{"compound": "N diffusion into the Al/Sc-terminated Al3Sc(111) surface", "system": "1.1 N atoms/nm², from its most stable site up to 2.15 Å deep to that 2.15 to 4.3 Å deep", "method": "rev-vdW-DF2 + harmonic transition-state theory", "remark": "not checked against measurements", "log10 k (k in s⁻¹) at 200 °C": -1.6, "log10 k (k in s⁻¹) at 300 °C": 0.9, "log10 k (k in s⁻¹) at 400 °C": 2.7}
{"compound": "hydroxylated (001) face of anatase-phase TiO2 bearing 4.7 terminal OH groups per square nanometer", "system": "Cl atom (in Cl3Hf; bonded to Hf; Cl-Hf 2.34 Å) of the adsorbed product of the step O-H* + HfCl4 → O-HfCl3* + HCl, coverage 0.78 per nm²", "method": "PBEsol ΔSCF on r2SCAN+rVV10 geometries", "remark": "not checked against measurements; the real surface's full reconstruction is left out; the product may have lower forms", "Cl 2p3/2 binding energy shift relative to Cl bonded to Hf in gas-phase HfCl4 [eV]": -1.59}
{"compound": "single Cd atom on free-standing monolayer 1H-WSe2 with a single W vacancy", "method": "RPBE on r2SCAN+rVV10 geometries", "remark": "the same calculation in r2SCAN+rVV10 missed its lab check", "E_ads at the most favorable site, referenced to the isolated atom, positive for binding [eV]": 0.72, "energy of the lowest-energy site referenced to the adatom on the pristine sheet [eV]": -0.87}
{"compound": "clean Ir(111) surface", "system": "surface Ir atom (bonded to H and 9 Ir; 0.1 Å above the adsorbate-free surface's top heavy atom) beside the adsorbed product of the step H2O → OH* + H* (H2O dissociates at a bond to H), coverage 0.98 per nm²", "method": "r2SCAN+rVV10", "remark": "the product may have lower forms", "d_Ir-H [Å]": 1.59, "length of the shortest iridium–iridium bond [Å]": 2.68, "max. Ir-Ir bond distance [Å]": 2.75}
{"compound": "one Cu adatom on Cu(100) with substitutional Zn at x = 0.25 in the first atomic layer", "method": "transition-state theory on r2SCAN+rVV10", "remark": "not checked against measurements; the added element's arrangement is assumed; the prefactor is assumed, and may be tenfold off", "single-path rate of place exchange between adatom and surface atom at 25 °C [s⁻¹]": 1.4, "single-path rate of place exchange between adatom and surface atom at 100 °C [s⁻¹]": 440, "single-path rate of place exchange between adatom and surface atom at 250 °C [s⁻¹]": 310000, "single-path rate of place exchange between adatom and surface atom at 400 °C [s⁻¹]": 1.2e+07}
{"compound": "hydroxylated monoclinic HfO2(-111), with 2.3 terminal OH and 2.3 bridging OH per nm², after replacing 0.8 OH per nm² by Cl", "system": "reaction OH(surface) + 1/2 Cl2(g) → Cl(surface) + 1/2 O2(g) + 1/2 H2(g), 1.31 nm² cell", "method": "HSE06//r2SCAN+rVV10", "remark": "not checked against measurements", "mean reaction energy between zero coverage and this coverage [eV]": 1.23}
{"compound": "aqueous half-reaction [IrCl5(H2O)]⁻ + e⁻ ⇌ [IrCl5(H2O)]²⁻", "method": "LC-ωPBE-D3(BJ)/SMD//B3LYP-D4 with no outer waters and a literature proton hydration energy", "remark": "the same calculation in ωB97M-V/SMD missed its lab check; the method's mean absolute error on like measurements is 0.44 V", "standard-state reduction potential referenced to SHE [V]": 1.01}
{"compound": "GeSi3", "space_group": "P-4m2, tetragonal", "system": "interstitial Na (Na_i), an ordered alloy", "method": "DD-RSH-CAM + a hydrogenic model with r2SCAN's band mass", "remark": "a lower state may be missing; this method missed its lab check", "(+/0) donor level above the valence band [eV]": 0.87, "(+/0) donor level below the conduction band [eV]": 0.03}
{"compound": "In-Ga-O in the amorphous phase (In:Ga at. ratio 1:1)", "system": "Ga atom (bonded to 4 O; 2.85 Å from the defect) at an O vacancy holding one H (charge +1; as H on metal; the missing O was bonded to 2 In and 1 Ga; nearest metals In at 1.8 Å, In at 2.0 Å, Ga at 2.8 Å, In at 3.6 Å and Ga at 3.7 Å)", "method": "LAK on r2SCAN geometries", "remark": "such values missed their lab check; a learned potential made the glass; includes a lasting rearrangement of the glass", "⁷¹Ga C_Q [MHz]": -18.6}
{"compound": "wurtzite AlN alloyed with Ca and Si at 4.17% and 4.17% of the cation sites, respectively", "system": "stress-free, one quasi-random Al44Ca2Si2N48 cell", "method": "r2SCAN+rVV10", "Bader charge of Al (average) [e]": 2.50, "Bader charge of Ca (average) [e]": 1.42, "Bader charge of Si (average) [e]": 3.15, "Bader charge of N (average) [e]": -2.48}
{"compound": "Si(001)-(2×1) with H on the surrounding sites and one Ga atom in the nearest non-bonded equivalent top-layer site", "system": "reaction Cl* + H* → HCl(g) (recombinative desorption) at the two atoms of one dimer (Si-Cl and Si-H), no H on Ga, 2.36 nm² cell", "method": "transition-state theory on r2SCAN+rVV10", "remark": "this method missed its lab check on barriers; the products lie above the transition state; the saddle may be that of another motion", "log10 of the rate constant in s⁻¹ at 400 °C": -6.1, "log10 of the rate constant in s⁻¹ at 600 °C": -1.3, "log10 of the rate constant in s⁻¹ at 800 °C": 1.8, "log10 of the rate constant in s⁻¹ at 1000 °C": 3.9}
{"compound": "ZnInGaO4", "space_group": "R3m", "system": "Si on Ga's site, ordered model, charge +1, no free-carrier scattering, 1e20 defects/cm³, averaged over directions", "method": "HSE06 (partly with r2SCAN force constants) + T-matrix and Boltzmann transport", "remark": "the same calculation in r2SCAN missed its lab check on dopants that give free carriers; the defect's scattering is probably a little low; the real, disordered material conducts heat much less well; probably a little high, from the phonon mesh", "lattice thermal conductivity reduction at 300 K [%]": 5.4, "excess thermal resistivity at 300 K [m K/kW]": 2.3}